Computed values

polar orthorhombic (Pca21) Hf0.5Zr0.5O2 with Zn on 3.12% of the cation sites and compensating vacancies on 1.56% of the O sites, (111) film at -2% biaxial strain, one quasi-random Zr16Hf15ZnO63 cell, uniform polarization reversal through the tetragonal structure by DFT (PBEsol) (remark: not checked against measurements; the tetragonal structure is distorted) → switching barrier E_b 43.6 meV per formula unit, reaction energy of polarization switching, E_final − E_initial, without dopant rearrangement 12.3 meV per formula unit, spontaneous polarisation along c, taken as half the switched charge 52.9 μC/cm2
Hf0.5Zr0.5O2 (polar orthorhombic Pca2₁) doped with Er on 6.25% of the cation sublattice and charge-balanced by vacancies on 1.56% of O sites, (111) film, ε_xx = ε_yy = -2%, single SQS cell (Hf15Zr15Er2O63), lowest unconstrained switching pathway found, 32 f.u. switched by DFT (PBEsol) (remark: not checked against measurements) → switching barrier E_b 30.8 meV per formula unit
Ti-substituted Pca2₁ HfO2, 12.5% of cation sites, (111) film, ε_xx = ε_yy = 0%, single SQS cell (Hf28Ti4O64), lowest unconstrained switching pathway found, 32 f.u. switched by HSE06 on r2SCAN+rVV10 geometries (remark: not checked against measurements; the saddle is unconfirmed) → switching barrier E_b 11.6 meV per formula unit
Zn-W co-doped wurtzite GaN with 37.5% Zn and 12.5% W on the cation sites, cell relaxed to zero stress, single Ga24Zn18W6N48 SQS, lowest-energy polarization inversion path found with no imposed uniformity, 48 f.u. by r2SCAN meta-GGA (remark: not checked against measurements; a structure has almost no gap, so the k-mesh may be too coarse) → switching barrier E_b 68.2 meV per formula unit